Calculations on a Ti atom (in C6H18N3Ti; bonded to 3 N, and to O of the surface) of the adsorbed product of the step O-H* + Ti(NMe2)4 → O-Ti(NMe2)3* + HNMe2 on hydroxylated cubic bixbyite Y$_2$O$_3$(111) (3.1 bridging OH/nm²) (at a coverage of 0.52/nm²) with PBEsol ΔSCF on r²SCAN+rVV10 geometries (remark: not checked against measurements; the product may have lower forms; less sure, as electrons probably drifted into a level that the hole pulls down; less sure for a transition metal in a compound) yield a core-level Ti 2p3/2 binding-energy shift (relative to Ti bonded to 4 N in gaseous Ti(NMe2)4) of -0.33 eV.